First-principles data

[HSE06-D3(BJ)//r2SCAN+rVV10] fluorinated monoclinic ZrO2(-111), with 18.0 F per nm², reaction Zr(OiPr)4* → Zr vacancy + Zr(OiPr)4(g) at a top Zr atom (originally bonded to 6 F; already out on the surface, 6.4 Å from its lattice site), in a rebuilt form of the surface, 1.33 nm² cell (remark: not checked against measurements; includes a rearrangement of the surface; the surface has many rebuilt forms, and lower ones may exist; the surface is metastable, as it has a lower form): etch product desorption energy = 4.14 eV